Simulation summary

clean wurtzite ZnO(10$\bar{1}$0), surface Zn atom (bonded to 3 O, and to Cl of the adsorbate; level with the adsorbate-free surface's top heavy atom; Zn-O 1.89 to 2.00 Å, Zn-adsorbate Cl 2.46 Å) beside reacted HCl (split into Cl (on Zn) and H (on O)), surface coverage 0.75 nm⁻² / PBEsol ΔSCF on r2SCAN+rVV10 geometries (remark: its lab check passed, but had no case like this; its calibration, in a metal, may not carry over; other products may be lower) / core-level Zn 2p3/2 binding energy (from the vacuum level of the adsorbate-free surface, calibrated to one measured line): 1026.37 eV